| crystal | symmetry | system | functional | result |
|---|---|---|---|---|
| tetragonal Al₂Fe₃Ti | P4/mmm | - | EAM (force field) | wavenumber of the lowest-lying optical phonon at the Brillouin zone centre (negative if imaginary) 114.9 cm⁻¹ |
| tetragonal Fe₄NiPt₃ | P4/mmm | - | LDA | N(E) within ~0.2 eV of E_F 0.733 states/eV per atom; spin polarisation in the vicinity of the Fermi level -44.67 %; maximum local spin moment 2.808 μ_B |
| Ir4Rh6NiPt3 | P1 | - | PBEsol | atomic volume 13.8 Å³/atom |
| AsCuSe₂ | - | (100)-cut slab, ~8 Å thick, indexed on the ordered crystal's axes, outermost As replaced by Bi | HSE06 | calculated E_g (direct) 1.149 eV |
| triclinic Mg₆S₄SeTe | P1 | - | r2SCAN | formation enthalpy -1.49 eV per atom |
| tetragonal AsMnO₈Y₂ (100) surface | I-4m2 | slab thickness = 7.1 Å | HISS | CBM depth below vacuum 4.55 eV |
| cubic AsCuZn (110) surface | F-43m | slab thickness = 4.1 Å | HSE06 | calculated E_g (direct) 0.939 eV |
| monoclinic AuV₂ | C2/m | - | PBEsol | calculated E_gap 0.00 eV |
| monoclinic Br₂I₄NbRb₂ | C2/m | iodine-site selenium (SeI) (3-fold site), sublattice concentration 1/16 | PBEsol | N(E) within ~0.4 eV of E_F 0.634 states/eV per atom |
| trigonal Cd₂Hg₂STe₃ | P3m1 | - | PBEsol | calculated HOMO-LUMO gap 0.000 eV |
| monoclinic O₂RbSb (001) surface | C2/c | slab thickness = 7.0 Å | HSE12s+SOC | calculated E_gap 3.42 eV |
| rhombohedral Co₃CuNi₂S₈ | R3m | neutral nickel vacancy (VNi) (6-fold site), 28-atom supercell | r2SCAN | N(E) within ~0.4 eV of E_F 0.542 states/eV per atom |
| tetragonal In₈Pd₃PtZr₄ | I4/mmm | - | PET-OMat-S (machine-learned potential) | formation enthalpy -0.43 eV per atom |
| Y3GaSe4S2 | P1 | - | HSE06 | nearest-neighbor distance averaged over Se atoms 2.495 Å |
| tetragonal As₃PSi₄Ta₂V₂ | I4mm | - | r2SCAN | atomic volume 14.9 Å³/atom |
| C38-type manganese aluminum germanide | - | manganese-site copper (CuMn), sublattice concentration 1/8 | r2SCAN | energy of substitution 0.78 eV |